Computed values

## ordered Rb1.5Na0.5US3 [C2/m, No. 12]
r2SCAN+rVV10 results
spontaneous magnetization: 0.14 T
P(EF): 100 %

## ZnPaF6 [Fm-3m]
r2SCAN meta-GGA results
spontaneous magnetization: 0.078 T

## AlCo3 [P4/mmm, No. 123]
r2SCAN meta-GGA results
spontaneous magnetization: 1.24 T
P(EF): -34 %

## Ca3Ce2PaN6 [C2/m]
r2SCAN meta-GGA results
spontaneous magnetization: 0.061 T
P(EF): 100 %

## Cr2NaCs3Cl9 [P-3m1, No. 164]
r2SCAN+U+rVV10 results
spontaneous magnetization: 0.21 T

## AgNiPtO4 [Imma]
r2SCAN+U results
spontaneous magnetization: 0.14 T
P(EF): 100 %

## Fe4MoTi [F-43m, No. 216]
r2SCAN meta-GGA results
spontaneous magnetization: 1.40 T
P(EF): 44 %

## Ga2NiFe [P4/mmm, No. 123]
r2SCAN meta-GGA results
spontaneous magnetization: 0.54 T
P(EF): 18 %